LDA predicts that CsLiTeBrCl₅ [P1, triclinic] has an energy of mixing from CsLiTeCl6 and CsLiTeBr6 in the P312 structure of -2.650 meV/atom.